Computed values

- Lu2IClBr4 in P1, #1, on the lattice of In2IClBr4: r²SCANh+SOC computed band-gap energy 4.29 eV
- Na3InI2Cl4 in P-1, #2: hybrid DFT (HSE06) computed band-gap energy 3.08 eV
- Zr3Ti3C4 in C2: hybrid DFT (HSE06) computed band-gap energy 0.00 eV
- RbCsAg3AuSb2 in Cm, #8: HISS+SOC computed band-gap energy 1.55 eV
- Mg2Zn4TeSSe4 in C2/m, on the lattice of Mg2Cd4TeSSe4: HISS computed band-gap energy 0.55 eV
- Sn4SSe2Te in P4mm, #99, on the lattice of Pb4SSe2Te: DFT (r2SCAN) computed band-gap energy 0.31 eV
- CuAu-ordered In0.5Ga0.5P in P-4m2, #115, 1 + 1 superlattice: HISS computed band-gap energy 2.17 eV; vs experiment: In0.5Ga0.5P (phase not stated): band gap 1.83 eV (p-type layer in tandem cell)
- ordered Cd0.5Zn0.5Sc in P4/mmm, #123: hybrid DFT (HSE06) computed band-gap energy 0.00 eV
- Li2ZrI6 in R-3, #148: r²SCAN+D3(BJ) computed band-gap energy 2.03 eV
- NaAlSbH in P63mc, #186: DFT-PBEsol computed band-gap energy 1.50 eV
- RhNiCuSn in F-43m, #216: hybrid DFT (HSE06) computed band-gap energy 0.00 eV
- Ba2AlAsO6 in Fm-3m: DD-r²SCANH computed band-gap energy 3.06 eV
- Al7P4As2Sb in R3m, on the lattice of Ga7P4As2Sb: hybrid DFT (HSE06) computed band-gap energy 0.59 eV
- sodium bisulfide (NaHS) in I4mm, #107: DFT (LDA) computed band-gap energy 2.45 eV
- diindium sulfide (In2S) in P-3m1, #164: DFT (r2SCAN) computed band-gap energy 0.00 eV
- Co2FeAl in Fm-3m, -3.6% uniaxial strain along [001]: PBEsol+SOC computed band-gap energy 0.00 eV
- HfTi2AlB in P4/mmm: HSEsol computed band-gap energy 0.00 eV
- BaZn2Sn3 in P6/mmm: hybrid DFT (HSE06) computed band-gap energy 0.00 eV
- ScZr3 in P-6m2, #187, on the lattice of YZr3: mBEEF computed band-gap energy 0.00 eV
- CdInAsS in R3m: sX-LDA computed band-gap energy 0.64 eV
- K2NaBi in P63/mmc, #194: optB88-vdW (remark: doubtful: the gap is so narrow that the bands may be crossed or inverted) computed band-gap energy 0.04 eV
- epsilon1-tricopper germanide: MS0 computed band-gap energy 0.00 eV
- Ba2PdAuP2 in Amm2, #38: DFT (r2SCAN) computed band-gap energy 0.00 eV
- ordered Si0.125Ge0.875 in P-4m2, #115, -3% uniaxial strain along [110]: HISS computed band-gap energy 0.77 eV